r2SCAN+D3(BJ) predicts that a neutral S-on-Sn antisite defect (SSn) in S2SnTe2Zr (No. 164) (24-atom cell, μi = μi(pure element)) has an energy of formation of 1.1 eV.
LDA predicts that the (010) face of AgAu6Ba2Zn (No. 12) (t_film = 10.3 Å) has a N(E) within ~0.2 eV of EF of 0.391 states/eV per atom.
WC predicts that a neutral Ba self-interstitial (Ba_i) in Ba2Br6Sr (No. 157) (27-atom cell, μi = μi(pure element)) (remark: doubtful: it includes the strain energy of another functional's geometry) has an energy of formation of 1.7 eV.
LDA predicts that a neutral Rb interstitial in Rb3PoH (R-3m) (35-atom cell) has a computed maximum gap around the Fermi energy of 1.770 eV and a computed HOMO-LUMO energy gap ΔEHL of 0.000 eV.
LDA gives O6Pt2Sn (No. 12) a ΔHf of -1.1 eV/atom.
SevenNet-l3i5 (machine-learned potential) gives Ba2SrCa (R3m) (remark: without LO-TO splitting) an ω_max(Γ) of 101 cm-1.
optPBE-vdW predicts that the (11-20) face of AgCl6CsTe (No. 149) (t_film = 10.4 Å) has an ionisation energy of 6.4 eV.
r2SCAN+rVV10 gives a sheet of Bi2Sb4S4Te5 (Cm) (2 layers) a cleaving energy of 0.3 J/m2.